DFT results

At the transition-state theory on optB88-vdW//r2SCAN+rVV10 level, the reaction O-[C4H12NSi]* + Hf(NMe2)4 → O-Hf(NMe2)3* + [C4H12NSi]NMe2 (Hf(NMe2)4 = tetrakis(dimethylamido)hafnium) at a full inhibitor layer of bis(dimethylamino)dimethylsilane (bound by SiMe2(NMe2)2 + H* → SiC4H12N* + C2H7N; 1.7 per nm²), less one molecule per cell, on amorphous HfO<sub>2</sub> surface with an OH density of 6.7 nm⁻² (1.19 nm² cell, gas at 10 Pa) (remark: not checked against measurements; from a constrained structure, not a true saddle; one patch of a glass that a learned potential made; other bonds change too; the separated products may be too high; with estimated vibrations) shows a log10 of the net rate per site in s⁻¹, ignoring competing reactions (150 °C) of -9.2, a log10 of the net rate per site in s⁻¹, ignoring competing reactions (250 °C) of -6.2 and a log10 of the net rate per site in s⁻¹, ignoring competing reactions (350 °C) of -6.0.
At the transition-state theory on rev-vdW-DF2//r2SCAN+rVV10 level, the reaction GeH4 → GeH3* + H* (with the H going to the surface's O, opening one of the surface's Si-O bonds) on methylated a-SiO<sub>2</sub> (SiOCH model) with 2.8 Si-CH<sub>3</sub> and 1.4 OH per nm² (1.45 nm² cell, gas at 10 Pa) (remark: this method missed its lab check on sticking probabilities; a lower path may exist; one patch of a glass that a learned potential made; the slab may have a lower form; with estimated vibrations) shows a log10 of the net rate per site in s⁻¹, ignoring competing reactions (150 °C) of -27.6, a log10 of the net rate per site in s⁻¹, ignoring competing reactions (250 °C) of -22.0, a log10 of the net rate per site in s⁻¹, ignoring competing reactions (350 °C) of -18.2 and a log10 of the net rate per site in s⁻¹, ignoring competing reactions (450 °C) of -15.5.
At the transition-state theory on r2SCAN+rVV10 level, the reaction Mo(CO)6 → Mo(CO)5* + CO* at a full inhibitor layer of methanesulfonic acid (bound by MeSO3H → CH3SO3* + ½ H2; 5.9 per nm²), less one molecule per cell, on Mo (110), bare (1.54 nm² cell, gas at 10 Pa) (remark: not checked against measurements; a by-product's leaving isn't counted; an unconfirmed saddle; the product can fall back, so it assumes a further step that takes 1 s; the reference layer relaxed to a lower form; with estimated vibrations) shows a log10 of the net rate per site in s⁻¹, ignoring competing reactions (150 °C) of -16.8, a log10 of the net rate per site in s⁻¹, ignoring competing reactions (250 °C) of -16.5 and a log10 of the net rate per site in s⁻¹, ignoring competing reactions (350 °C) of -16.3.
According to transition-state theory on rev-vdW-DF2//r2SCAN+rVV10, the reaction N-[C3H7Cl2Si]* + HfCl4 → N-HfCl3* + [C3H7Cl2Si]Cl at a full inhibitor layer of trichloro(propyl)silane (bound by Si(nPr)Cl3 + H* → SiC3H7Cl2* + HCl; 2.6 per nm²), less one molecule per cell, on amorphous Si<sub>3</sub>N<sub>4</sub>, surface groups: 4.3 NH<sub>2</sub>/nm² + 4.3 NH/nm² (1.16 nm² cell, gas at 10 Pa) (remark: not checked against measurements; an unconfirmed saddle; its edge-sharing tetrahedra may be unusually reactive; one patch of a glass that a learned potential made; the slab has a lower form; with estimated vibrations) has a log10 of the net rate per site in s⁻¹, ignoring competing reactions (150 °C) of -15.3, a log10 of the net rate per site in s⁻¹, ignoring competing reactions (250 °C) of -12.7 and a log10 of the net rate per site in s⁻¹, ignoring competing reactions (350 °C) of -10.9.
According to transition-state theory on optB88-vdW//r2SCAN+rVV10, the reaction O-[C3H9Si]* + Hf(NMe2)4 → O-Hf(NMe2)3* + [C3H9Si]NMe2 (Hf(NMe2)4 = tetrakis(dimethylamido)hafnium) at a full inhibitor layer of (dimethylamino)trimethylsilane (bound by SiMe3(NMe2) + H* → SiC3H9* + C2H7N; 2.7 per nm²), less one molecule per cell, on amorphous Al<sub>2</sub>O<sub>3</sub> surface with an OH density of 7.2 nm⁻² (1.11 nm² cell, gas at 10 Pa) (remark: not checked against measurements; one patch of a glass that a learned potential made; the slab has a lower form; with estimated vibrations) has a log10 of the net rate per site in s⁻¹, ignoring competing reactions (150 °C) of -7.3, a log10 of the net rate per site in s⁻¹, ignoring competing reactions (250 °C) of -6.8 and a log10 of the net rate per site in s⁻¹, ignoring competing reactions (350 °C) of -6.8.
According to transition-state theory on r2SCAN+rVV10, the reaction [C2H3O2]* + RuCp2 → C5H5* + [C2H3O2]Ru(C5H5)* (RuCp2 = bis(cyclopentadienyl)ruthenium) at a full inhibitor layer of acetic acid (bound by AcOH → C2H3O2* + ½ H2; 5.6 per nm²) on bare (100) face of TiN (1.78 nm² cell, gas at 10 Pa) (remark: not checked against measurements; from a constrained structure, not a true saddle; the final products' energy is unknown; with estimated vibrations) has a log10 of the net rate per site in s⁻¹, ignoring competing reactions (150 °C) of -41.1, a log10 of the net rate per site in s⁻¹, ignoring competing reactions (250 °C) of -33.2 and a log10 of the net rate per site in s⁻¹, ignoring competing reactions (350 °C) of -27.7.
At the transition-state theory on rev-vdW-DF2//r2SCAN+rVV10 level, the reaction N-H* + MoF6 → N-MoF5* + HF on amorphous Si<sub>2</sub>N<sub>2</sub>O slab bearing NH<sub>2</sub> (1.7 nm⁻²), OH (3.4 nm⁻²) and NH (3.4 nm⁻²) (1.18 nm² cell, gas at 10 Pa) (remark: this method missed its lab check on sticking probabilities; includes a surface proton's move; its edge-sharing tetrahedra may be unusually reactive; one patch of a glass that a learned potential made; other bonds change too; the adsorbed by-product has given its proton to another atom; the slab has a lower form; with estimated vibrations) shows a log10 of the net rate per site in s⁻¹, ignoring competing reactions (150 °C) of -2.4, a log10 of the net rate per site in s⁻¹, ignoring competing reactions (250 °C) of -2.2, a log10 of the net rate per site in s⁻¹, ignoring competing reactions (350 °C) of -2.1 and a log10 of the net rate per site in s⁻¹, ignoring competing reactions (450 °C) of -2.0.
At the transition-state theory on optB88-vdW//r2SCAN+rVV10 level, the reaction AlMe3 → AlMe2* + Me* (AlMe3 = trimethylaluminium) at a full inhibitor layer of butanethiol (bound by BuSH → C4H9* + S* + ½ H2; 2.7 per nm²) on bare W(110) (1.48 nm² cell, gas at 10 Pa) (remark: not checked against measurements; from a constrained structure, not a true saddle; the inhibitors move aside, over an unknown barrier; the product can fall back, so it assumes a further step that takes 1 s; the top may be a constrained point on the way into the layer; with estimated vibrations) shows a log10 of the net rate per site in s⁻¹, ignoring competing reactions (150 °C) of -3.6, a log10 of the net rate per site in s⁻¹, ignoring competing reactions (250 °C) of -5.8 and a log10 of the net rate per site in s⁻¹, ignoring competing reactions (350 °C) of -7.2.
At the transition-state theory on HSE06-D3(BJ)//r2SCAN+rVV10 level, the reaction C4H9S* + H* → BuSH at a full inhibitor layer of butanethiol (bound by BuSH + OH* → C4H9S* + H2O; 3.0 per nm²) on hydroxylated monoclinic ZrO2(-111), with 4.5 bridging OH per nm² (1.33 nm² cell) (remark: r2SCAN+rVV10 missed its lab check on layers' densities and losses; the loss may only thin the layer) shows a log10 of the net rate per site in s⁻¹, ignoring competing reactions (150 °C) of -6.2, a log10 of the net rate per site in s⁻¹, ignoring competing reactions (250 °C) of -1.4, a log10 of the net rate per site in s⁻¹, ignoring competing reactions (350 °C) of 1.8 and a log10 of the net rate per site in s⁻¹, ignoring competing reactions (450 °C) of 4.0.
According to transition-state theory on rev-vdW-DF2//r2SCAN+rVV10, the reaction C4H9S* + H2O → BuSH + OH* at a full inhibitor layer of butanethiol (bound by BuSH → C4H9S* + ½ H2; 5.7 per nm²) on Ru (0001), bare (1.57 nm² cell, gas at 10 Pa) (remark: r2SCAN+rVV10 missed its lab check on layers' densities and losses; a higher saddle may lie on the way; the loss may only thin the layer) has a log10 of the net rate per site in s⁻¹, ignoring competing reactions (150 °C) of -16.6, a log10 of the net rate per site in s⁻¹, ignoring competing reactions (250 °C) of -12.1, a log10 of the net rate per site in s⁻¹, ignoring competing reactions (350 °C) of -9.1 and a log10 of the net rate per site in s⁻¹, ignoring competing reactions (450 °C) of -7.0.
According to transition-state theory on r2SCAN+rVV10, the reaction Si-H* + MoCl5 → Si-Cl* + MoHCl4 on silicon (100) surface, 2×1 dimer reconstruction, with one hydrogen atom on each dimer atom (1.18 nm² cell, gas at 10 Pa) (remark: this method missed its lab check on sticking probabilities) has a log10 of the net rate per site in s⁻¹, ignoring competing reactions (150 °C) of -0.8, a log10 of the net rate per site in s⁻¹, ignoring competing reactions (250 °C) of -0.7, a log10 of the net rate per site in s⁻¹, ignoring competing reactions (350 °C) of -0.7 and a log10 of the net rate per site in s⁻¹, ignoring competing reactions (450 °C) of -0.6.
According to transition-state theory on HSE06-D3(BJ)//r2SCAN+rVV10, the reaction O-H* + MoCl5 → O-MoCl4* + HCl at a full inhibitor layer of butylphosphonic acid (bound by BuPO3H2 + OH* → PC4H10O3* + H2O; 1.4 per nm²) on a-WO<sub>3</sub> with 4.1 OH/nm² (W native oxide model) (1.46 nm² cell, gas at 10 Pa) (remark: not checked against measurements; from a constrained structure, not a true saddle; one patch of a glass that a learned potential made; the products lie above the transition state; the separated products may be too high; with estimated vibrations) has a log10 of the net rate per site in s⁻¹, ignoring competing reactions (250 °C) of -2.9, a log10 of the net rate per site in s⁻¹, ignoring competing reactions (400 °C) of -2.0 and a log10 of the net rate per site in s⁻¹, ignoring competing reactions (550 °C) of -1.6.
At the transition-state theory on r2SCAN+rVV10 level, the reaction Ti(NMe2)4 → C8H23N4Ti* + H* (by C-H scission; Ti(NMe2)4 = tetrakis(dimethylamido)titanium) on bare Cu(111) (0.88 nm² cell, gas at 10 Pa) (remark: this method missed its lab check on sticking probabilities; assumes that the H is carried off; crowded by its periodic images; with estimated vibrations) shows a log10 of the net rate per site in s⁻¹, ignoring competing reactions (150 °C) of 3.4, a log10 of the net rate per site in s⁻¹, ignoring competing reactions (250 °C) of 2.2, a log10 of the net rate per site in s⁻¹, ignoring competing reactions (350 °C) of 1.2 and a log10 of the net rate per site in s⁻¹, ignoring competing reactions (450 °C) of 0.6.
According to transition-state theory on optB88-vdW//r2SCAN+rVV10, the reaction Ru(tmm)(CO)3 → Ru(tmm)(CO)2* + CO (Ru(tmm)(CO)3 = tricarbonyl(trimethylenemethane)ruthenium) at a full inhibitor layer of 3-hexyne (bound by hexyne + H* → C6H11*; 2.8 per nm²) on Cu<sub>2</sub>O(100) with 5.6×10¹⁴ cm⁻² bridging OH (copper native oxide model) (1.43 nm² cell, gas at 10 Pa) (remark: not checked against measurements; a higher saddle may lie on the way; an unconfirmed saddle; the separated products may be too high; with estimated vibrations) has a log10 of the net rate per site in s⁻¹, ignoring competing reactions (150 °C) of -25.9, a log10 of the net rate per site in s⁻¹, ignoring competing reactions (250 °C) of -21.0 and a log10 of the net rate per site in s⁻¹, ignoring competing reactions (350 °C) of -17.8.